Calculated properties

## gaseous Al(OH)(Me-amd)2, name: bis(N,N'-dimethylacetamidinato)(hydroxo)aluminium
ωB97M-V//ωB97X-D3(BJ) results
cation relaxation energy (E_relaxed − E_neutral geometry): -0.42 eV

## gaseous As(iPr)3, name: triisopropylarsine
ωB97M-V//ωB97X-D3(BJ) results
cation relaxation energy (E_relaxed − E_neutral geometry): -0.58 eV

## gaseous Rh(iPr-amd)(C2H4), name: (N,N'-diisopropylacetamidinato)(ethylene)rhodium
ωB97M-V//ωB97X-D3(BJ) results
cation relaxation energy (E_relaxed − E_neutral geometry): -0.34 eV
energy of the relaxed anion relative to the anion at the neutral geometry: -0.73 eV